We ran DFT (r2SCAN) on Ni$_2$CuZn$_4$ (107) (I4/mmm, No. 139) (slab: large) and found that its adsorption energy of H by r2SCAN is -0.60 eV, its adsorption energy of S by r2SCAN is -1.67 eV and its adsorption energy of H less that of S by r2SCAN is 1.07 eV.

When the (01-12) surface of NiPtO2 (R-3m) (slab: large) is calculated with DFT (r2SCAN), the adsorption energy of H by r2SCAN is -0.72 eV, the adsorption energy of S by r2SCAN is -0.28 eV and the adsorption energy of H less that of S by r2SCAN is -0.43 eV.

We ran DFT (r2SCAN) on Ag$_3$GeTe$_4$ (001) (I-42m, No. 121) and found that its adsorption energy of H by r2SCAN is 0.00 eV, its adsorption energy of OOH by r2SCAN is 4.05 eV and its adsorption energy of H less that of OOH by r2SCAN is -4.05 eV.

When the (001) surface of CrFe2Pt4 (C2/m) (slab: large) is calculated with DFT (r2SCAN), the adsorption energy of H by r2SCAN is -0.46 eV, the adsorption energy of O by r2SCAN is 0.84 eV and the adsorption energy of H less that of O by r2SCAN is -1.30 eV.